third transition state in the aqueous cleavage of the Si-H bond of SiH(NH2)2-H (a cluster model of hydrogen-rich nitride or polysilazane) by HF, 3 further explicit waters, etchant at 1 mol/L, associative path; at this point: Si-H breaks and H transfer by ωB97M-V/SMD//B3LYP-D4 → WBI(Si–H_leaving) 0.17, IAO net charge q(Si) of the central atom 1.59 e, charge of the departing H atom in the intrinsic atomic orbital basis -0.59 e
bare a-InGaZnO4, one impact of a neutral 25 eV Ar atom, incident along the normal, on a line that passes 1.57 Å from Ga 1.9 Å below the top and 1.76 Å from O 2.2 Å below the top, slab at 0 K by r²SCAN molecular dynamics (remark: not checked against measurements; one trajectory, not a mean; a learned potential made the glass) → relaxed final depth of the retained Ar beneath the highest host atom (above = negative) 4.7 Å, distance from the Ar that stays to the nearest O atom (after relaxing) 2.73 Å, number of the slab's bonds left broken between the atoms that remain, after relaxing 2, number of bonds formed in the slab between the remaining atoms after relaxation 1
Al(C2H5)2Cp adsorbed on Al-terminated NiAl(100) by detailed balance with unit sticking on RPBE//rev-vdW-DF2 (remark: the same calculation in rev-vdW-DF2 missed its lab check on binding energies; an adsorbate's ring lies on the surface, and has nearly left its metal) → log10 of the desorption rate constant in s⁻¹ at 200 °C 8.0, log10 of the desorption rate constant in s⁻¹ at 300 °C 10.2, log10 of the desorption rate constant in s⁻¹ at 400 °C 11.7
monoclinic hafnium oxide [P21/c], Li_i-C_O associate, charge -1, on the O site with 4 Hf at 2.14 to 2.25 Å, atom: C with 1 Li at 2.13 Å, 4 Hf at 2.13 to 2.18 Å and 3 O at 2.67 to 2.73 Å, part of the defect by DFT (r2SCAN) → ground-state partial charge on carbon from Bader analysis -1.90 e
aqueous oxidation of the Si-Si bond of SiH2(NH2)-SiH3 (a cluster model of silicon-rich nitride) by HO2⁻, 3 further explicit waters, etchant at 1 mol/L, multistep oxidation by ωB97M-V/SMD//B3LYP-D4 (remark: this method missed its lab check) → relative Gibbs energy of the post-reaction complex (25 °C, separated reactants as zero) -531.1 kJ/mol
zircon-type ZrSiO4, P_Si center, charge 0, spin 1/2, about Cs symmetry, nucleus: Si with 4 O at 1.61 to 1.63 Å, 3.67 Å from the atom with the most spin, mean of 2 alike by PBEsol on HSE06 geometries (remark: this charge is never the stable one; not a gapped ground state in this method) → Voronoi atomic spin population ρ 0.004 electrons
the reaction ZrCl4* + AlI2* → AlClI2* + ZrCl3* on Al-terminated D023-ZrAl3(110) by harmonic transition-state theory on optB88-vdW//rev-vdW-DF2 (remark: the same calculation in rev-vdW-DF2 missed its lab check on barriers; close to its periodic image, so may depend on the cell's size) → lg(kf/s⁻¹) at 200 °C, site-normalised, unit coverages 1.7, lg(kf/s⁻¹) at 300 °C, site-normalised, unit coverages 3.7, lg(kf/s⁻¹) at 400 °C, site-normalised, unit coverages 5.2, base-10 logarithm of the per-site reverse rate constant in s⁻¹ at 300 °C and unit coverages 8.1
AlAs (F-43m) with Ge on 3.12% of the Al sites (6.8×10²⁰ cm⁻³), periodic array of neutral dopants, at the undoped r2SCAN lattice, no spin-orbit coupling by LAK on r²SCAN geometries (remark: not checked against measurements) → Ge character of the CBM 4.2 %, CB edge exchange splitting (minority spin minus majority spin) 0.022 eV
a-In-Zn-O (cation ratio In:Zn = 5:1), O atom (bonded to 4 In; 2.98 Å from the defect) at an O vacancy holding two H (charge +2; as one H on metal and a hydroxyl; the missing O was bonded to 3 In; nearest metals In at 2.0 Å, In at 2.3 Å, In at 2.7 Å, Zn at 2.8 Å and In at 3.5 Å) by DFT (r2SCAN) (remark: such values missed their lab check; a learned potential made the glass) → nuclear quadrupole coupling constant C_Q of ¹⁷O 1.98 MHz, electric field gradient asymmetry parameter 0.52
α-TeO2 [P41212], interstitial Au by G0W0 from r²SCAN + r²SCAN relaxation energies (remark: a lower state may be missing; spin-orbit coupling matters here, and is left out; less sure for a partly filled d or f shell; the carriers may be the host's own; the host's gap may be too narrow; not converged with the cell's size; not checked against measurements) → transition level ε(+1/−1) measured from the VBM 2.63 eV
a-In-Zn-O (cation ratio In:Zn = 2:1), In atom (bonded to 6 O; 3.34 Å from the defect) at an O vacancy holding one H (charge -1; as H on metal; the missing O was bonded to 2 In and 2 Zn; nearest metals Zn at 1.8 Å, In at 1.8 Å, Zn at 2.3 Å, In at 2.3 Å and Zn at 3.3 Å) by DFT (r2SCAN) (remark: such values missed their lab check, which had only other elements; a learned potential made the glass; the structure isn't a minimum in HSE06; it may ionize in a larger cell; metals trap two of the electrons, and in HSE06 such forms are almost never as stable as charge +1) → ¹¹⁵In quadrupole coupling C_Q (eQV_zz/h) -302 MHz, electric field gradient asymmetry parameter 0.70
H-terminated Si(100)-(2×1) (one H per dimer atom), band of the bend of SiH bonded to three Si (4 modes per cell) at the reacting site after the step Si-H* + Hf(NEt2)4 → Si-Hf(NEt2)3* + HNEt2, 1.2 nm² cell by rev-vdW-DF2 (remark: not checked against measurements; the product may have lower forms) → integrated IR absorption intensity per cell, polarised along the surface normal 0.6 km/mol
polar o-Hf0.5Zr0.5O2 with 3.12% of the cations replaced by Ba and 1.56% of the O sites left vacant as compensation, (001) film at +3% biaxial strain, one quasi-random Zr16Hf15BaO63 cell, uniform polarization reversal with oxygen crossing the cation planes, through Pbcm by DFT-LDA (remark: not checked against measurements) → energy barrier to polarisation reversal, ΔEb 139.1 meV per formula unit, E_reversed − E_initial (dopants fixed in place) 0.8 meV per formula unit, Psp (half the switching charge along c) 67.7 μC cm⁻²
bare GaAs(110) surface, C atom (bonded to H and 2 C; one of 3 alike) of intact adsorbed pyridine, coverage 0.74 per nm² by HSE06 ΔSCF on r²SCAN+rVV10 geometries (remark: not checked against measurements; less sure, as electrons probably drifted into a level that the hole pulls down) → ΔEB(C 1s) vs. C bonded to H and 2 C in pyridine gas, averaged over 3 such atoms -0.38 eV
hydroxylated α-cristobalite SiO2(101) (single silanols, 4.9 OH/nm²), band of the O-H stretch of weakly hydrogen-bonded OH bonded to Si (the higher in wavenumber of 2 such; 2 modes per cell) at the reacting site before the step O-HfCl3* + O → O-HfOCl2* + Cl (earlier: HfCl4 binds at O-H and loses Cl as HCl), 1.6 nm² cell by DFT (PBEsol) (remark: not checked against measurements; rough, from few k-points) → IR band intensity per simulation cell (sum over both field directions parallel to the surface) 660 km/mol
WSi2 (tungsten disilicide) [I4/mmm], Cl_i center, under 1 bar each of HCl and H2, if no compound forms by r²SCAN+rVV10 on rescaled r²SCAN geometries (remark: not checked against measurements) → log10 of the equilibrium concentration of dissolved Cl in atoms per host atom at 100 °C -137.0, log10 of the equilibrium concentration of dissolved Cl in atoms per host atom at 400 °C -78.3, log10 of the equilibrium concentration of dissolved Cl in atoms per host atom at 800 °C -51.0
Mo(N(CH3)2)4 on an Mo(321) slab with 16.2 B per nm² preadsorbed, 1.67 nm² cell by optB88-vdW//rev-vdW-DF2 (remark: the same calculation in rev-vdW-DF2 missed its lab check on clean surfaces; includes a transfer of charge that depends on the cell, and is probably overstated) → Ead (negative = bound) -1.70 eV
zinc-blende InP [F-43m], O on P's site next to Si on In's site, charge 0, atom: P with 1 Si at 2.28 Å and 3 In at 2.58 to 2.62 Å, 2.3 Å from the defect by DFT (r2SCAN) → ground-state partial charge on phosphorus from Bader analysis -1.06 e, Bader charge difference Δq of P (defective minus pristine crystal) -0.24 e
gaseous HfFCl2, name: dichlorofluorohafnium by binary-encounter-Bethe (BEB) theory on G0W0 levels//ωB97X-D3(BJ) (remark: not checked against measurements) → maximum total electron ionization cross section σ_max 12.0 Å², electron energy at the ionization cross section maximum 73 eV
reaction Mo5Si3(s) + MoCl4(g) → 2 Mo3Si(s) + SiCl4(g) by r²SCAN+rVV10//rev-vdW-DF2 (remark: this method missed its lab check, putting depositions too far uphill) → E_elec(products) − E_elec(reactants) -1.75 eV, ΔG_rxn (200 °C, each gas at 1 bar) -1.51 eV, ΔG_rxn (300 °C, each gas at 1 bar) -1.46 eV, ΔG_rxn (400 °C, each gas at 1 bar) -1.41 eV
the gas-phase dissociative electron attachment e⁻ + V(OH)(OEt)3 → V(OH)(OEt)2 + OEt⁻ by B2GP-PLYP-D3(BJ)//ωB97X-D3(BJ) (remark: not checked against measurements) → thermochemical threshold at 0 K 2.09 eV
As vacancy near the As-terminated In0.5Ga0.5As(001)/Al2O3 interface, 1.1 Å into the In0.5Ga0.5As from interface 1, the upper As-terminated (001) face of In0.5Ga0.5As against Al2O3, at a site bonded to 1 Al + 1 Ga + 1 In by HISS (remark: one site in one model; a metastable level in HSE06; not converged with the cell's size; the same calculation in HSE06 missed its lab check) → (+3/+2) charge transition level above the VBM of In0.5Ga0.5As 0.67 eV, (+2/+1) charge transition level above the VBM of In0.5Ga0.5As 0.11 eV
bare Ag(100) following oxygen adsorption, 3.0 × 10¹⁴ cm⁻² O added, removal of one surface atom as AgO(g), 1.33 nm² cell by r²SCAN+rVV10 (remark: not checked against measurements; an upper bound) → energy required for removal at the least strongly held site found, any ligands being taken from the surface 5.27 eV
C [Fd-3m], As on C's site next to N on C's site, charge +1, spin 1/2, about Cs symmetry, nucleus: C with 4 C at 1.48 to 1.55 Å, 1.48 Å from the atom with the most spin, mean of 2 alike by hybrid DFT (HSE06) → isotropic HFCC for ¹³C -27.1 MHz, axial component b of the carbon-13 hyperfine tensor (A∥ = a + 2b) 1.13 MHz, Voronoi atomic spin population ρ -0.002 electrons, integrated s spin density inside the atomic PAW sphere -0.004 electrons, PAW-sphere p spin population of the atom -0.017 electrons